First-principles data

Formula  System  Theory  Energy cost of deforming the sheet [eV]
one Pt atom on free-standing monolayer h-BN with a 21.8° tilt boundary of pentagons and heptagons, with N-N bonds  at the transition state for passing through  r²SCAN+rVV10  6.73